Computed values

According to PBEsol, Fe at the Pt position (site 2 of 3) in Pd1 Pt3 Si4 [Pm, No. 6] (1/12 substitution) has an energy of substitution of 0.1 eV.